low-density amorphous structure of InGaZnO₄ at 5.53 grams per cubic centimetre, In atom (bonded to 5 O; 3.85 Å from the defect) at interstitial H (charge +1; as a hydroxyl; nearest metals Zn at 2.6 Å, In at 2.7 Å, In at 2.8 Å, Ga at 3.2 Å and Ga at 3.2 Å) / r²SCAN (remark: not checked against measurements; a learned potential made the glass; includes a lasting rearrangement of the glass; without the cell's charged background, about 0.2 eV higher per unit of positive charge; with the core hole its sign may differ) / initial-state In 1s binding-energy shift (relative to its element's mean in the defect-free film) -0.09 eV / initial-state In 1s binding-energy shift (relative to the same atom without the defect) -0.10 eV